| Crystal | Space group | Case | Method | Remark | Result |
|---|---|---|---|---|---|
| ScAuS2 | P2/c, no. 13 | 197Au Mössbauer parameters | r2SCAN meta-GGA | - | nuclear quadrupole splitting of Au -4.47 mm/s; EFG tensor eigenvalue V_zz for Au -42.2 ×10²¹ V/m²; gold electric field gradient (EFG) asymmetry parameter 0.05 |
| TaCaO2N | Pmc2_1, no. 26 | - | r2SCAN meta-GGA | - | e⁻ polaron eff. mass 1.3 m₀ |
| MnTeS2 | P2/m | - | r²SCAN+rVV10 | - | DOS at the Fermi level 0.17 per eV per atom; γ_bare 1.64 mJ/(mol K²) |
| Ba5Mg2In | Pbam | - | r2SCAN meta-GGA | - | In NQCC (absolute value) 106 MHz; position of the highest-frequency peak in the indium NQR spectrum 17.6 MHz |
| Sc2Ni2O7 | Fd-3m, no. 227 | - | HSE06 + spin-orbit coupling | - | 900 K thermoelectric power (TEP) without doping -275 uV/K |
| ZnPtNb | Immm, no. 71 | - | r2SCAN meta-GGA | - | niobium electric field gradient (EFG) asymmetry parameter 0.68; EFG tensor eigenvalue V_zz for Pt 17.7 ×10²¹ V/m²; platinum electric field gradient (EFG) asymmetry parameter 0.63 |
| Sn2Mg2As3P | C2, no. 5 | - | r²SCAN+rVV10 | - | As rms displacement from equilibrium along a, ⟨u_a²⟩^(1/2), at 298 K 0.107 Å; RMS atomic displacement (As, b axis, 298 K) 0.104 Å; r.m.s. amplitude of thermal vibration of As along the c-axis at T = 298 K 0.104 Å; P rms displacement from equilibrium along a, ⟨u_a²⟩^(1/2), at 298 K 0.101 Å; RMS atomic displacement (P, b axis, 298 K) 0.102 Å; r.m.s. amplitude of thermal vibration of P along the c-axis at T = 298 K 0.104 Å |
| Co6FeTi | P4/mmm, no. 123 | - | r²SCAN + spin-orbit coupling | - | MCA constant 0.12 MJ/m³; magnetocrystalline anisotropy (MCA) 0.0097 meV per magnetic atom; anisotropy field 0.21 T; magnetic hardness parameter √(K/(μ₀M_s²)) 0.27; upper bound on (BH)_max 205 kJ/m³ |
| SnPbTe2 | R3m, no. 160 | point defect Gd_Sn, growth conditions giving the lowest defect formation energy | r²SCAN+rVV10 with HSE06 band edges | further charges may be stable | formation energy for E_F in the middle of the band gap 0.24 eV |
| PtNi5Co2 | Immm, no. 71 | - | r²SCAN + spin-orbit coupling | - | orbital moment μ_L of Pt for spins parallel to the c axis 0.086 Bohr magnetons; orbital moment μ_L of Co for spins parallel to the a axis 0.061 Bohr magnetons |
| Zr0.625Cr0.375O2 | P21/c | random alloy | r2SCAN meta-GGA | - | enthalpy of mixing 60.6 meV atom⁻¹; Ω (regular solution model) 0.776 eV per shared site; net spin moment m_s 0.00 μB per atom; excess volume over the linear Vegard interpolation between end members 1.7 % |
| EuCaBr4 | P2/m, no. 10 | - | r²SCAN+U | - | paramagnetic Curie–Weiss temperature 2.9 K |
| AuCr4V5 | P4/mmm, no. 123 | 197Au Mössbauer parameters | r2SCAN meta-GGA | - | nuclear quadrupole splitting of Au -1.54 mm/s; EFG tensor eigenvalue V_zz for Au -14.5 ×10²¹ V/m²; gold electric field gradient (EFG) asymmetry parameter 0.00 |
| C17H15N3O4S | P-1, no. 2 | point defect F_O, Wyckoff position 2i (0.48, 0.56, 0.74) | r²SCAN+rVV10 with HSE06 band edges | - | no-phonon line energy for electron trapping by the defect in charge state +1 2.43 eV; lattice relaxation energy for electron capture by the +1 charge state 0.34 eV; average vibrational quantum for electron capture by a centre of charge +1 106 meV; peak emission energy E_em for electron capture at charge +1 (if radiative) 2.09 eV; 300 K emission peak width (FWHM) for capture of a CBM electron by the +1 charge state 0.46 eV |
| C16H12MnN8 | C2/c | - | r²SCAN + spin-orbit coupling | - | MCA constant 0.0029 MJ/m³; magnetocrystalline anisotropy (MCA) 0.0074 meV per magnetic atom |
| AuCsPo | Pmma, no. 51 | - | r²SCAN+rVV10 | - | Au NQCC (absolute value) 510 MHz; position of the highest-frequency peak in the gold NQR spectrum 266 MHz |
| Ge4SiS6 | Cc, no. 9 | p-type conduction | HSE06 + spin-orbit coupling | - | Seebeck coefficient (1e+21 cm⁻³ doping, 300 K) 53 uV/K |
| Zr3PdPt2Zn2Al | Amm2 | - | r2SCAN meta-GGA | - | EFG tensor eigenvalue V_zz for Pt 38.7 ×10²¹ V/m²; platinum electric field gradient (EFG) asymmetry parameter 0.10 |
| Pt2Pd6Ni | C2/m, no. 12 | - | r2SCAN meta-GGA | - | mean Ni Bader volume 10.6 Å3; mean Pd Bader volume 14.6 Å3; mean Pt Bader volume 16.8 Å3 |
| BiSbTe3 | R3m | electrons | r²SCAN + spin-orbit coupling | The undoped crystal's own electrons and holes change the coefficient by 10 μV/K or more up to 10¹⁹ per cm³ at 300 K, up to 10¹⁹ at 600 K and up to 10²⁰ at 900 K, and the second set's often at heavier doping and lower temperature too. Those values, of which some even have their sign reversed, hang on the gap, and on giving electrons and holes the same relaxation time. r2SCAN usually makes a gap too narrow. HSE06 gives these bands a gap of 0.06 eV | Seebeck coefficient (1e+18 cm⁻³ doping, 900 K) 19 uV/K; Seebeck coefficient (1e+19 cm⁻³ doping, 900 K) 2 uV/K |
| AuLaGe3 | I4mm, no. 107 | - | r2SCAN meta-GGA | - | EFG tensor eigenvalue V_zz for Au -7.73 ×10²¹ V/m²; gold electric field gradient (EFG) asymmetry parameter 0.00 |
| Ir3Rh3Ni | P6_3/m, no. 176 | - | r²SCAN + spin-orbit coupling | - | MCA constant 2.79 MJ/m³; magnetocrystalline anisotropy (MCA) 1.7 meV per magnetic atom; anisotropy field 28 T; magnetic hardness parameter √(K/(μ₀M_s²)) 7.60; upper bound on (BH)_max 12 kJ/m³ |
| HgRb2O2 | I4/mmm, no. 139 | - | r2SCAN meta-GGA | - | Hg NQCC (absolute value) 755 MHz; position of the highest-frequency peak in the mercury NQR spectrum 378 MHz |
| Al2Au2CaBa | P-3m1, no. 164 | - | r2SCAN meta-GGA | - | EFG tensor eigenvalue V_zz for Au 22.3 ×10²¹ V/m²; gold electric field gradient (EFG) asymmetry parameter 0.00; Au NQCC (absolute value) 295 MHz; position of the highest-frequency peak in the gold NQR spectrum 147 MHz |